First-principles data

According to r2SCAN molecular dynamics, one impact of a neutral 25 eV Ar atom on initially bare TiN(100), after adding 8.4 O per nm² (incident along the normal, aimed at a point 0.1 Å from the highest Ti atom, on a line that passes 0.10 Å from Ti at the top and 1.90 Å from O 0.2 Å above the top, slab at 0 K) (remark: one trajectory, not a mean) has a maximum O recoil energy in the slab of 1.40 eV.